Crystal  Symmetry  System  Method  Remark  Cleaving energy [J/m^2]
TaSe2  P-6m2  sheet, 3 layers  r²SCAN+D3(BJ)  -  0.48
silver tricyanomethanide  Ima2  ultrathin sheet, N = 2 layers  rVV10  -  0.32
Ni5AsTe2  I4/mmm  ultrathin sheet, N = 3 layers  r²SCAN+rVV10  doubtful  0.45
Al2Mg2S2Se3  P-3m1  ultrathin sheet, N = 2 layers  PET-OMat-S+D3(BJ) (machine-learned potential)  -  0.27
Pd2MnO6  P-31m  ultrathin sheet, number of layers: 1  rVV10  -  0.44
Ti2ZrHfS8  C2/m  ultrathin sheet, N = 2 layers  MACE-MPA-0+D3(BJ) (machine-learned potential)  -  0.42
ScGeBiTe4  R3m  sheet, 1 layer  r²SCAN+rVV10  -  0.38
GeBi2Se4  R3m  ultrathin sheet, number of layers: 1  rev-vdW-DF2  -  0.38